Calculated properties

We ran GGA-PBEsol on a neutral H interstitial defect in monoclinic Ba$_3$Cu$_2$Rb$_2$S$_{10}$Sb$_2$ (space group C2/m, no. 12) (38-site supercell) (remark: doubtful: it relaxed to a cell whose proportions differ from the given one's by over 8%) and found that its net spin magnetic moment per cell is 0.923 Bohr magnetons and its largest atomic spin magnetic moment is 0.089 Bohr magnetons. We ran GGA-PBEsol on a Si atom occupying a Mg lattice site in geikielite (magnesium metatitanate) (sublattice concentration 1/8) and found that its net spin magnetic moment per cell is 2 Bohr magnetons and its largest atomic spin magnetic moment is 0.216 Bohr magnetons. We ran N12 on neutral antisite Sn on the Te sublattice (next to 1 Ca, 3 Pb and 2 Sn) in monoclinic CaPb$_2$SnTe$_4$ (space group P2/m, no. 10) (32-site supercell) (remark: doubtful) and found that its net spin magnetic moment per cell is 0.296 Bohr magnetons and its largest atomic spin magnetic moment is 0.039 Bohr magnetons. We ran r²SCAN+D3(BJ) on a P atom occupying a Se lattice site (site 3 of 5) in trigonal Se$_5$Te$_3$W$_4$ (space group P3m1, no. 156) (doped with 6.67% phosphorus) (remark: doubtful) and found that its net spin magnetic moment per cell is 0.440 Bohr magnetons and its largest atomic spin magnetic moment is 0.077 Bohr magnetons. We ran GGA-PBEsol on N substituting for O (site 1 of 3) in HfAsO4F (space group C2/m) (1 in 16) and found that its net spin magnetic moment per cell is 1 Bohr magnetons and its largest atomic spin magnetic moment is 0.595 Bohr magnetons. When a neutral missing Mo atom (site 3 of 4) in triclinic MoO$_3$ (molybdic oxide) (space group P1, no. 1) (32-site supercell) is calculated with SCAN+rVV10, the net spin magnetic moment per cell is 4 Bohr magnetons and the largest atomic spin magnetic moment is 1.212 Bohr magnetons. When a neutral missing Al atom (site 2 of 2) in monoclinic Al$_4$O$_7$Zn (space group C2/c, no. 15) (48-site supercell) is calculated with TM (remark: doubtful), the net spin magnetic moment per cell is 1 Bohr magnetons and the largest atomic spin magnetic moment is 0.631 Bohr magnetons. When an Ag atom occupying an In lattice site in hexagonal InNi$_3$ (space group P6$_3$/mmc, no. 194) (sublattice concentration 1/6) is calculated with GGA-PBEsol (remark: doubtful), the net spin magnetic moment per cell is 4.454 Bohr magnetons.